{"compound": "Cr2AlC", "space_group": "R-3m", "method": "TM", "density of states within about 0.4 eV of the Fermi level [states/eV per atom]": 0.770, "spin polarisation near the Fermi level [%]": -21.54, "largest spin moment on one atom [μB]": 0.757}
{"compound": "La2CoPdC", "space_group": "P4/mmm", "system": "neutral Pd-on-Co antisite, 30-atom cell", "method": "PBEsol", "density of states within about 0.4 eV of the Fermi level [states/eV per atom]": 0.535}
{"compound": "MnCo5Ni2", "space_group": "P4/mmm", "system": "neutral Ni vacancy (next to 12 Co), 32-atom cell", "method": "PBEsol", "density of states within about 0.4 eV of the Fermi level [states/eV per atom]": 1.267, "spin polarisation near the Fermi level [%]": -24.10, "net spin moment of the cell [μB]": 47.29, "largest spin moment on one atom [μB]": 2.777}
{"compound": "orthorhombic La5Pt2Sn", "space_group": "Fmmm", "method": "mBEEF", "density of states within about 0.4 eV of the Fermi level [states/eV per atom]": 0.944}